{"formula": "CuCo3(PO4)4", "sg": "Pm, no. 6", "xc": "r2SCAN+U", "spacing between the uppermost valence band and the next one of like spin [eV]": 0.04}
{"formula": "NbRuGa", "sg": "P-62m, no. 189", "xc": "DFT (r2SCAN)", "Drude plasma energy ħΩ_p [eV]": 2.28, "square root of the mean-square Fermi velocity [×10⁵ m/s]": 2.54, "interconnect figure of merit ρλ [×10⁻¹⁶ Ω m²]": 32.4, "minimum plasma frequency [eV]": 2.15, "ħω_p (max) [eV]": 2.33, "ρλ along the most favorable axis [×10⁻¹⁶ Ω m²]": 29.8}